Computed values

## RbNaMgO2 [C2/c], +3% biaxial strain in the (001) plane
DFT (PBEsol) results
strain energy: 7.946 meV/atom
⟨σ_∥⟩ (tension positive): 2.550 GPa

## ZnLiKTe2 [I-4m2, #119]
DFT (LDA) results
calculated direct gap E_g,dir: 1.477 eV

## AgPt [P-6m2, #187]
DFT (PBEsol) results
remark: without LO-TO splitting
highest Γ-point phonon frequency: 189 cm-1

## CuRu2NbW2 [P4mm, #99]
optB88-vdW results
density of electronic states g(E) within roughly 0.2 eV on either side of the Fermi level: 0.959 states/eV per atom

## Rb2SeCl4IBr [I4mm], +2.4% biaxial strain in the (110) plane
DFT (PBEsol) results
mean atomic volume: 31.5 A^3/atom

## VTiS2Se2 [P-3m1, #164]
r2SCAN+D3(BJ) results
mean atomic volume: 19.6 A^3/atom

## potassium calcium bromide [Cmcm, #63]
hybrid DFT (HSE06) results
lattice parameter a: 4.288 Å
lattice parameter b: 14.35 Å
unit cell dimension c: 10.79 Å
mass density: 3.192 g/cm^3
nearest-neighbor distance averaged over all atoms: 2.983 Å
shortest center-to-vertex distance in the Ca coordination polyhedron: 2.889 Å

## Al2ZnTi3 [Cmmm, #65]
DFT (r2SCAN) results
formation enthalpy: -0.38 eV atom⁻¹

## MoNbN [P4/nmm, #129]
DFT (PBEsol) results
single-crystal elastic constant C33: 552.4 GPa
single-crystal elastic constant C44: 136.1 GPa
orientationally averaged unscreened plasma frequency: 5.673 eV
intraband plasma energy for polarisation parallel to the basal plane: 6.697 eV
bulk resistivity × MFP, directional mean: 11.80 10⁻¹⁶ Ω m²
basal-plane ρλ: 8.600 10⁻¹⁶ Ω m²

## AlNi7 [I4/mmm, #139], (100)-plane biaxial strain: -1.5%
DFT (r2SCAN) results
calculated E_g: 0.00 eV

## MoVTi2N2 [Imm2, #44], -3% [001] uniaxial strain
DFT (r2SCAN) results
remark: without LO-TO splitting
highest Γ-point phonon frequency: 666 cm-1

## Ni3RuLu2 [R-3m, #166]
PBEsol+DMFT results
largest paramagnetic-state d-shell local moment at long times: 0.161 Bohr magnetons
highest instantaneous on-site magnetic moment of the d electrons: 1.484 Bohr magnetons
quasiparticle mass renormalisation: 1.372